Computed values

r2SCAN+rVV10 predicts that Ru_Co in AlCo2Si2 [P-3m1, #164] (1 in 12) has a density of electronic states g(E) within roughly 0.4 eV on either side of the Fermi level of 0.345 states/eV per atom.
PBEsol predicts that AgCu3O4 [Fmmm, #69] has a density of electronic states g(E) within roughly 0.4 eV on either side of the Fermi level of 0.528 states/eV per atom, a modulus of rigidity (Hill average) of 20.53 GPa, a VRH Young's modulus of 58.92 GPa, an ω_max(Γ) of the simulation cell of 530.9 1/cm, a mixing energy relative to AgO and CuO in the P42/mmc structure of -2.866 meV per atom and a VRH Poisson's ratio of 0.435.
HSE06 gives Sr2Pb4I5Br7 [Pm] a me* of 0.49 m_e.
SOGGA predicts that the (11-20) surface of Zr4CuC2N [R-3m] (6.6 Å film) (remark: doubtful: it includes the strain energy of another functional's geometry) has an E_surf of 2.7 J/m2.
HSE06 predicts that Bi_As in silver tetrathioarsenate (Ag3AsS4) [Pmn2_1, #31] (1 in 4) (remark: doubtful) has a calculated width of the largest electronic gap close to EF of 1.024 eV.
optB88-vdW gives Au_Ir in IrRuY4 [C2/c, #15] (1 in 4) a density of electronic states g(E) within roughly 0.4 eV on either side of the Fermi level of 0.913 states/eV per atom.
r²SCAN predicts that Br_Se in stannite copper cadmium germanium selenide (1 in 16) has an a of 5.783 Å, a unit-cell parameter c of 11.24 Å, an avg. dopant–NN distance (4 neighbors) of 2.704 Å and a relative variation of the volume per atom of 1.704 %.
N12 predicts that Co4Al3Si [R3] (remark: doubtful: it includes the strain energy of another functional's geometry) has a mixing energy relative to CoSi and CoAl in the P213 structure of -23.77 meV per atom.